orthorhombic BeCu2SiS4 [Aem2, #39]; HISS (remark: doubtful: it includes the strain energy of another functional's geometry); E − E(I-42m ordering) -22.25 meV atom⁻¹
monoclinic CuGa2Te4 [C2, #5]; MACE-MPA-0 (machine-learned potential); E − E(I-42m ordering) -14.12 meV atom⁻¹
MgHg3Se4 [Amm2]; ωB97X (remark: doubtful: it includes the strain energy of another functional's geometry); E − E(I-42m ordering) 1.517 meV atom⁻¹
monoclinic PdSn3P4 [Pc, #7]; HSE06 (remark: doubtful: it includes the strain energy of another functional's geometry); E − E(I-42m ordering) 64.77 meV atom⁻¹
MgCd3Te4 [Pmm2]; HSE06; E − E(I-42m ordering) -0.138 meV atom⁻¹
monoclinic Cd4AsSe2I [C2, #5]; revTPSS (remark: doubtful: it includes the strain energy of another functional's geometry); E − E(I-42m ordering) -3.905 meV atom⁻¹
tetragonal FrRb2TaTe4 [I-42m, #121], I222 site ordering; sX-LDA (remark: doubtful: it includes the strain energy of another functional's geometry); E − E(I-42m ordering) 0.082 meV atom⁻¹
monoclinic Cu3AsSe4 [Pc, #7]; HSE06 (remark: doubtful: it includes the strain energy of another functional's geometry); E − E(I-42m ordering) 109.4 meV atom⁻¹